Computed values

Calculations on the (10-10) facet of trigonal ZrRh<sub>3</sub>Zn<sub>2</sub> [P-3m1] (11.3 Å slab) with HSE03 (remark: doubtful: it includes the strain energy of another functional's geometry) yield a surface energy of 2.12 J/m². Calculations on Ca<sub>Mg</sub> in cubic magnesium fluorotitanate [Fm-3m] (1 out of 8) with r²SCAN yield a substitution energy of -1.00 eV. With r2SCAN+D3(BJ)-ATM, we obtain for the (101) facet of tetragonal ordered Sr<sub>2.5</sub>Ca<sub>0.5</sub>Zn<sub>2</sub> [P4/mmm] (11.3 Å slab) a calculated band gap of 0.00 eV. Calculations on the (100) facet of tetragonal NbPd<sub>4</sub> [I4/m] (6.2 Å slab) with r2SCAN+rVV10 yield a work function of 4.54 eV. With PBEsol+DMFT, we obtain for the (11-20) surface of RhCo2Ni [P3m1] (3.8 Å film) a largest lasting moment of a d shell in the paramagnet of 1.545 μB, a largest instantaneous moment of a d shell of 1.880 μB and a mass enhancement of the quasiparticles of 3.851. Calculations on the (11-20) facet of rhombohedral silver gallium ditelluride [R3m] (8.9 Å slab) with GGA-PBEsol yield an electron affinity of 4.32 eV. With HSE, we obtain for the (11-20) facet of trigonal ordered Cs<sub>1.5</sub>Rb<sub>1.5</sub>Bi [P3m1] (6.4 Å slab) a calculated smallest direct gap of 0.329 eV. With HSE12, we obtain for monoclinic NaAlP<sub>2</sub>Se<sub>6</sub> [C2] a calculated band gap of 3.23 eV.